DFT results

According to r2SCAN with spin–orbit coupling, n-type conduction in CdZnSi2As4 (I-4, #82) has a highest power factor over relaxation time (with a coefficient of at least 100 microvolt per K, 300 K) of 4.1 ×10¹⁰ W/(m K² s) and a highest power factor over relaxation time (with a coefficient of at least 100 microvolt per K, 600 K) of 53 ×10¹⁰ W/(m K² s).
According to r2SCAN, Sr4Mg6F19 (I23, #197) has a vibrational free energy (50 K) of 48 meV/atom, a vibrational free energy (100 K) of 46 meV/atom, a vibrational free energy (200 K) of 33 meV/atom, a vibrational free energy (298 K) of 11 meV/atom, a vibrational free energy (600 K) of -95 meV/atom and a vibrational free energy (1000 K) of -294 meV/atom.